DFT results

Calculations on the cobalt disilicide(113) surface (unreconstructed fluorite lattice, miscut from (111), terraces capped by a whole Si-Co-Si triple layer, second most favourable edge in PBEsol with chemical potentials halfway between their limits, 5-coordinate Si as the most undercoordinated atom, bulk stoichiometry preserved) with PBEsol (remark: not checked against measurements) yield a specific surface energy of 2.36 J m⁻².